Calculated properties

With TASK, we obtain for tetragonal Nb-Fe compound Nb$_5$Fe in P4/mmm, no. 123 an electronic DOS in a window of about ±0.2 eV centered on the Fermi energy of 0.931 states/eV per atom, a near-E$_F$ spin polarization of 10.88 % and a maximum spin magnetic moment on a single atom of 2.573 μB. Calculations on rhombohedral Rh-In compound Rh$_3$In$_4$ in R$\bar{3}$m, no. 166 with rSCAN yield a calculated band gap of 0.00 eV. Calculations on cubic cesium lead zinc fluoride Cs$_2$PbZnF$_6$ in Fm$\bar{3}$m, no. 225 with DFT (PBEsol) yield a conduction-band effective mass of 0.78 mₑ. With rVV10, we obtain for rhombohedral InFBrI in R3m, no. 160 an atomic volume of 25.5 Å³/atom. With DFT (PBEsol), we obtain for trigonal indium gallium aluminum phosphide InGa$_2$Al$_3$P$_6$ in P3m1, no. 156 (remark: without LO-TO splitting) a highest-frequency Γ mode without LO–TO splitting of 462 1/cm. With r2SCAN+rVV10, we obtain for 4H-SnS2 in P63mc (at 1.5 GPa) an atomic volume of 22.1 Å³/atom. Calculations on monoclinic scandium pyrosilicate (Sc$_2$Si$_2$O$_7$) in P2$_1$/c, no. 14 (on the lattice of Y2Si2O7) with HSE06+BSE yield an E$_B$ of the lowest-lying direct exciton of 1.367 eV, a lowest bright exciton energy of 5.019 eV and a n$_{BSE}$(589 nm) of 1.884. Experiment gives unstrained Sc2Si2O7 (thortveitite, C2/m) a refractive index of 1.809 (single crystal, at 589 nm, greatest principal value). With DFT (PBEsol), we obtain for tetragonal Pt-Cu-Ga compound PtCuGa$_2$ in I$\bar{4}$m2, no. 119 (remark: without LO-TO splitting) a highest-frequency Γ mode without LO–TO splitting of 206 1/cm. With HISS+SOC, we obtain for Ca6SnSe2S6 in Fm-3m a C44 of 29.34 GPa, a Poisson's ratio (Voigt–Reuss–Hill average) of 0.229, a speed of sound (longitudinal, polycrystalline) of 5.601 km s⁻¹, a speed of sound (shear waves, polycrystal) of 3.321 km s⁻¹ and a θ$_D$ from elastic constants of 373.6 K. Calculations on monoclinic ordered Cd$_{0.2}$Hg$_{0.6}$Zn$_{0.2}$S$_{0.2}$Te$_{0.8}$ in Cm, no. 8 with Stillinger-Weber (force field) yield a G$_{VRH}$ of 17.70 GPa, a Young's modulus (Voigt–Reuss–Hill average) of 47.26 GPa, a highest phonon frequency at q = 0 for the cell used in the calculation of 395.2 1/cm, a Cd$_4$ZnSTe$_4$–Hg$_4$ZnSTe$_4$ mixing energy (Cm endmembers as reference) of -7.603 meV atom⁻¹, a Poisson's ratio (Voigt–Reuss–Hill average) of 0.335 and a speed of sound (longitudinal, polycrystalline) of 3.155 km s⁻¹. With rVV10, we obtain for rhombohedral Eu-Cu-Zn compound Eu$_2$CuZn in R3m, no. 160 a total magnetic moment per atom of 3.67 Bohr magnetons per atom. With DFT (r2SCAN), we obtain for SrP in P-6m2 (remark: without LO-TO splitting) a highest-frequency Γ mode without LO–TO splitting of 324 1/cm. Calculations on rhombohedral cadmium hafnium nitride CdHfN$_2$ in R$\bar{3}$m, no. 166 (on the lattice of MgHfN2) with DFT (r2SCAN) (remark: without LO-TO splitting) yield a highest-frequency Γ mode without LO–TO splitting of 702 1/cm. Calculations on trigonal Ta$_2$Mo$_3$C$_2$N$_3$ in P3m1, no. 156 with DFT (r2SCAN) yield a formation enthalpy of -0.65 eV/atom. With DFT (PBEsol), we obtain for monoclinic Pt-Rh-Cu compound PtRhCu$_{10}$ in C2/m, no. 12 an atomic volume of 11.9 Å³/atom. Calculations on cubic Sc-Ni-Au compound ScNi$_4$Au in F$\bar{4}$3m, no. 216 (+3.6% uniaxial strain along [111], other dimensions held) with DFT (r2SCAN) yield an electronic DOS in a window of about ±0.2 eV centered on the Fermi energy of 0.981 states/eV per atom, a strain energy E$_s$ of 14.42 meV atom⁻¹ and a uniaxial tensile stress (negative in compression) of 9.515 GPa.